Simulation summary

harmonic transition-state theory on optB88-vdW//rev-vdW-DF2 gives the step in which adsorbed MoOCl3 and adsorbed Zn react to give adsorbed MoOCl2 and adsorbed ZnCl on Mo(110) (remark: the same calculation in rev-vdW-DF2 missed its lab check on barriers; only an estimate, as no saddle converged) a log10 of the site-normalized forward rate constant in s⁻¹ at unit coverages, 200 °C of 5.8, a log10 of the site-normalized forward rate constant in s⁻¹ at unit coverages, 300 °C of 7.1, a log10 of the site-normalized forward rate constant in s⁻¹ at unit coverages, 400 °C of 7.9 and a base-10 logarithm of the per-site reverse rate constant in s⁻¹ at 300 °C and unit coverages of 8.2.